Calculated properties

rVV10 gives CuH (#186) a C33 of 143 GPa, a C44 of 29.7 GPa and a C66 of 30.0 GPa.

PBE0 gives CdSiP2 chalcopyrite a C33 of 112 GPa, a C44 of 59.0 GPa and a C66 of 55.6 GPa.